{"formula": "single Al atom on unsupported 1H-phase WS2 monolayer with a pore left by removing one W and its full shell of six S", "case": "where it lands, in a periodic sheet of 74 atoms", "xc": "HSE06+rVV10 on r²SCAN+rVV10 geometries", "highest occupied molecular orbital (HOMO) energy with respect to the vacuum on the atom's side of the sheet [eV]": -6.05, "LUMO energy referenced to vacuum at the atom-bearing face [eV]": -5.30}
{"formula": "Sb adatom on free-standing 1H-MoS2 monolayer with a θ = 21.8° 5-7 tilt GB featuring S-S bonds", "case": "where it lands, in a periodic sheet of 120 atoms", "xc": "r²SCAN+rVV10", "remark": "the cell has a second, opposite boundary", "highest occupied molecular orbital (HOMO) energy with respect to the vacuum on the atom's side of the sheet [eV]": -5.27, "LUMO energy referenced to vacuum at the atom-bearing face [eV]": -5.20}
{"formula": "Ca adatom on free-standing 1H-MoS2 monolayer with a θ = 21.8° 5-7 tilt GB featuring S-S bonds", "case": "where it lands, in a periodic sheet of 120 atoms", "xc": "r²SCAN+rVV10", "remark": "the cell has a second, opposite boundary; the spin state depends on the k-mesh", "highest occupied molecular orbital (HOMO) energy with respect to the vacuum on the atom's side of the sheet [eV]": -4.95, "LUMO energy referenced to vacuum at the atom-bearing face [eV]": -4.89}
{"formula": "one Ni atom on free-standing pristine monolayer 1T-PtS2", "case": "where it lands, in a periodic sheet of 48 atoms", "xc": "r²SCAN+rVV10", "highest occupied molecular orbital (HOMO) energy with respect to the vacuum on the atom's side of the sheet [eV]": -5.52, "LUMO energy referenced to vacuum at the atom-bearing face [eV]": -4.68}
{"formula": "single Co atom on unsupported monolayer hexagonal BN with one B vacancy at 4% equibiaxial tensile strain", "case": "where it lands, in a periodic sheet of 71 atoms", "xc": "HSE06+rVV10 on r²SCAN+rVV10 geometries", "highest occupied molecular orbital (HOMO) energy with respect to the vacuum on the atom's side of the sheet [eV]": -6.68, "LUMO energy referenced to vacuum at the atom-bearing face [eV]": -3.43}
{"formula": "Mg single atom on a free-standing 1H-WSe2 monolayer with a single O-for-Se substitution in the top Se layer", "case": "where it lands from above, in a periodic sheet of 81 atoms", "xc": "HSE06+rVV10 on r²SCAN+rVV10 geometries", "highest occupied molecular orbital (HOMO) energy with respect to the vacuum on the atom's side of the sheet [eV]": -4.51, "LUMO energy referenced to vacuum at the atom-bearing face [eV]": -3.59}
{"formula": "one In atom on free-standing monolayer 1T-HfSe2 with two Se vacancies, one in each face and as close as they can be", "case": "where it lands, in a periodic sheet of 46 atoms", "xc": "HSE06+rVV10 on r²SCAN+rVV10 geometries", "highest occupied molecular orbital (HOMO) energy with respect to the vacuum on the atom's side of the sheet [eV]": -4.83, "LUMO energy referenced to vacuum at the atom-bearing face [eV]": -4.56}
{"formula": "free-standing pristine monolayer 1T-HfSe2", "xc": "HSE06+rVV10 on r²SCAN+rVV10 geometries", "E_HOMO vs. vacuum [eV]": -6.13, "E_LUMO − E_vac [eV]": -4.84}
{"formula": "one Al atom on free-standing monolayer h-BN with a 21.8° tilt boundary of pentagons and heptagons, with N-N bonds", "case": "where it lands from above, in a periodic sheet of 96 atoms", "xc": "HSE06+rVV10 on r²SCAN+rVV10 geometries", "remark": "the cell has a second, opposite boundary", "highest occupied molecular orbital (HOMO) energy with respect to the vacuum on the atom's side of the sheet [eV]": -3.25, "LUMO energy referenced to vacuum at the atom-bearing face [eV]": -1.98}
{"formula": "single Sr atom on freestanding pristine monolayer 1T-PtS2", "case": "where it lands, in a periodic sheet of 48 atoms", "xc": "r²SCAN+rVV10", "highest occupied molecular orbital (HOMO) energy with respect to the vacuum on the atom's side of the sheet [eV]": -4.06, "LUMO energy referenced to vacuum at the atom-bearing face [eV]": -3.47}
{"formula": "single Sn atom on freestanding pristine monolayer 1H-MoS2", "case": "where it lands, in a periodic sheet of 81 atoms", "xc": "HSE06+rVV10 on r²SCAN+rVV10 geometries", "highest occupied molecular orbital (HOMO) energy with respect to the vacuum on the atom's side of the sheet [eV]": -4.94, "LUMO energy referenced to vacuum at the atom-bearing face [eV]": -4.12}
{"formula": "lone palladium adatom on suspended monolayer 1H-MoSe2 with one Mo and three of its coordinating Se atoms missing, cut from the upper surface", "case": "where it lands from above, in a periodic sheet of 77 atoms", "xc": "r²SCAN+rVV10", "highest occupied molecular orbital (HOMO) energy with respect to the vacuum on the atom's side of the sheet [eV]": -5.35, "LUMO energy referenced to vacuum at the atom-bearing face [eV]": -4.90}
{"formula": "free-standing monolayer 1H-MoS2 with one Nb_Mo substitutional defect and one adsorbed Zn atom", "case": "where it lands, in a periodic sheet of 81 atoms", "xc": "r²SCAN+rVV10", "highest occupied molecular orbital (HOMO) energy with respect to the vacuum on the atom's side of the sheet [eV]": -5.64, "LUMO energy referenced to vacuum at the atom-bearing face [eV]": -4.59}
{"formula": "isolated Ru atom on free-standing monolayer 1H-MoS2 stretched biaxially by 6%, with two closest-spaced S vacancies on opposite faces", "case": "where it lands, in a periodic sheet of 79 atoms", "xc": "r²SCAN+rVV10", "remark": "the spin state depends on the k-mesh", "highest occupied molecular orbital (HOMO) energy with respect to the vacuum on the atom's side of the sheet [eV]": -5.78, "LUMO energy referenced to vacuum at the atom-bearing face [eV]": -5.68}
{"formula": "single In atom on freestanding monolayer h-BN with one B vacancy", "case": "where it lands, in a periodic sheet of 71 atoms", "xc": "r²SCAN+rVV10", "highest occupied molecular orbital (HOMO) energy with respect to the vacuum on the atom's side of the sheet [eV]": -5.54, "LUMO energy referenced to vacuum at the atom-bearing face [eV]": -3.50}
{"formula": "Mo adatom on a free-standing GaSe monolayer containing a single top-layer Se vacancy", "case": "where it lands from above, in a periodic sheet of 63 atoms", "xc": "HSE06+rVV10 on r²SCAN+rVV10 geometries", "highest occupied molecular orbital (HOMO) energy with respect to the vacuum on the atom's side of the sheet [eV]": -5.72, "LUMO energy referenced to vacuum at the atom-bearing face [eV]": -4.39}
{"formula": "one Bi atom on free-standing monolayer h-BN with a four-atom hole (one N and its three neighbours) whose 6 rim atoms each carry one H", "case": "where it lands, in a periodic sheet of 74 atoms", "xc": "r²SCAN+rVV10", "highest occupied molecular orbital (HOMO) energy with respect to the vacuum on the atom's side of the sheet [eV]": -5.58, "LUMO energy referenced to vacuum at the atom-bearing face [eV]": -3.20}
{"formula": "one Mo atom on free-standing monolayer 1H-MoS2 with two neighbouring S vacancies in the upper face", "case": "where it lands from above, in a periodic sheet of 79 atoms", "xc": "r²SCAN+rVV10", "highest occupied molecular orbital (HOMO) energy with respect to the vacuum on the atom's side of the sheet [eV]": -5.36, "LUMO energy referenced to vacuum at the atom-bearing face [eV]": -4.79}
{"formula": "Mn single atom on a free-standing 1H-MoTe2 monolayer with a single O-for-Te substitution in the top Te layer", "case": "where it lands from above, in a periodic sheet of 63 atoms", "xc": "HSE06+rVV10 on r²SCAN+rVV10 geometries", "highest occupied molecular orbital (HOMO) energy with respect to the vacuum on the atom's side of the sheet [eV]": -4.82, "LUMO energy referenced to vacuum at the atom-bearing face [eV]": -3.83}
{"formula": "one lithium atom on an unsupported 1H-MoSe2 monolayer with a pair of selenium vacancies stacked directly above one another in the two faces", "case": "where it lands, in a periodic sheet of 79 atoms", "xc": "r²SCAN+rVV10", "highest occupied molecular orbital (HOMO) energy with respect to the vacuum on the atom's side of the sheet [eV]": -4.70, "LUMO energy referenced to vacuum at the atom-bearing face [eV]": -4.10}
{"formula": "lone Mg atom on a substrate-free h-BN monolayer with a four-atom hole left by taking out one B and its three nearest neighbours", "case": "where it lands, in a periodic sheet of 68 atoms", "xc": "r²SCAN+rVV10", "highest occupied molecular orbital (HOMO) energy with respect to the vacuum on the atom's side of the sheet [eV]": -4.41, "LUMO energy referenced to vacuum at the atom-bearing face [eV]": -2.56}
{"formula": "lone zirconium adatom on suspended monolayer 1H-WS2 with one W and three of its coordinating S atoms missing, cut from the upper surface", "case": "where it lands from above, in a periodic sheet of 77 atoms", "xc": "HSE06+rVV10 on r²SCAN+rVV10 geometries", "highest occupied molecular orbital (HOMO) energy with respect to the vacuum on the atom's side of the sheet [eV]": -6.05, "LUMO energy referenced to vacuum at the atom-bearing face [eV]": -5.50}
{"formula": "lone ruthenium adatom on suspended monolayer 1H-WS2 with one W and three of its coordinating S atoms missing, cut from the upper surface", "case": "where it lands from above, in a periodic sheet of 77 atoms", "xc": "r²SCAN+rVV10", "highest occupied molecular orbital (HOMO) energy with respect to the vacuum on the atom's side of the sheet [eV]": -5.56, "LUMO energy referenced to vacuum at the atom-bearing face [eV]": -5.14}
{"formula": "single Mo atom on free-standing ML 1H-WS2 with a pair of nearest-neighbour vacant S columns", "case": "where it lands, in a periodic sheet of 77 atoms", "xc": "r²SCAN+rVV10", "highest occupied molecular orbital (HOMO) energy with respect to the vacuum on the atom's side of the sheet [eV]": -5.24, "LUMO energy referenced to vacuum at the atom-bearing face [eV]": -4.52}
{"formula": "one Hf atom on free-standing monolayer h-BN with a single B vacancy whose 3 rim atoms are replaced by O", "case": "where it lands, in a periodic sheet of 71 atoms", "xc": "r²SCAN+rVV10", "highest occupied molecular orbital (HOMO) energy with respect to the vacuum on the atom's side of the sheet [eV]": -2.80, "LUMO energy referenced to vacuum at the atom-bearing face [eV]": -1.83}
{"formula": "free-standing monolayer h-BN with a six-atom hole (one ring)", "case": "in a periodic sheet of 66 atoms", "xc": "HSE06+rVV10 on r²SCAN+rVV10 geometries", "E_HOMO vs. vacuum [eV]": -6.14, "E_LUMO − E_vac [eV]": -2.23}
{"formula": "one Cu atom on free-standing monolayer 1H-WS2 with two neighbouring S vacancies in the upper face", "case": "where it lands from above, in a periodic sheet of 79 atoms", "xc": "HSE06+rVV10 on r²SCAN+rVV10 geometries", "highest occupied molecular orbital (HOMO) energy with respect to the vacuum on the atom's side of the sheet [eV]": -5.20, "LUMO energy referenced to vacuum at the atom-bearing face [eV]": -4.42}
{"formula": "one Pd adatom on free-standing monolayer h-BN with a four-atom hole (one N and its three neighbours) whose 6 rim atoms each carry one H", "case": "where it lands, in a periodic sheet of 74 atoms", "xc": "r²SCAN+rVV10", "highest occupied molecular orbital (HOMO) energy with respect to the vacuum on the atom's side of the sheet [eV]": -4.76, "LUMO energy referenced to vacuum at the atom-bearing face [eV]": -2.71}
{"formula": "one Li atom on free-standing single-layer trigonal-prismatic (1H) MoS2 with one top-face S vacancy, at 4% biaxial tensile strain", "case": "where it lands from above, in a periodic sheet of 80 atoms", "xc": "HSE06+rVV10 on r²SCAN+rVV10 geometries", "highest occupied molecular orbital (HOMO) energy with respect to the vacuum on the atom's side of the sheet [eV]": -5.87, "LUMO energy referenced to vacuum at the atom-bearing face [eV]": -4.71}
{"formula": "Au adatom on a free-standing GaSe monolayer containing a single top-layer Se vacancy", "case": "where it lands from above, in a periodic sheet of 63 atoms", "xc": "r²SCAN+rVV10", "highest occupied molecular orbital (HOMO) energy with respect to the vacuum on the atom's side of the sheet [eV]": -4.43, "LUMO energy referenced to vacuum at the atom-bearing face [eV]": -3.91}
{"formula": "one Y atom on free-standing pristine monolayer 1T-PtSe2", "case": "where it lands, in a periodic sheet of 48 atoms", "xc": "r²SCAN+rVV10", "highest occupied molecular orbital (HOMO) energy with respect to the vacuum on the atom's side of the sheet [eV]": -4.73, "LUMO energy referenced to vacuum at the atom-bearing face [eV]": -4.36}
{"formula": "one Al atom on free-standing monolayer 1H-MoS2 with one S vacancy in the upper face, at 2% biaxial tension", "case": "where it lands from above, in a periodic sheet of 80 atoms", "xc": "r²SCAN+rVV10", "highest occupied molecular orbital (HOMO) energy with respect to the vacuum on the atom's side of the sheet [eV]": -5.90, "LUMO energy referenced to vacuum at the atom-bearing face [eV]": -5.08}